Cd ZIF with F at position 2 and F at 4 and 5
functional: the DFT code (rVV10)
refractive index n: 1.260
zero-frequency dielectric constant: 2.00
theoretical density: 1.16 g/cm³

LAU-type SiGeO4 containing 2 bridging CF2 groups
functional: PBE perturbation theory
refractive index n: 1.508